| Formula | Symmetry | Method | Result |
|---|---|---|---|
| Li3Rh6Si2Ge | Immm | HSE | theoretical band gap 0.0 eV |
| W3Si5Ge | C2 | SevenNet-0 (machine-learned potential) | bulk modulus 206 GPa |